| compound | symmetry | system | theory | result |
|---|---|---|---|---|
| Mg2CeLa | Fm-3m | under biaxial strain of -1% in the (001) plane | PBEsol | net magnetic moment 0.22 μB/atom |
| Sc2GaAlO6 | P-6m2 | 12 GPa | PBE | hole mass (harmonic mean over directions) 1.087 m_e |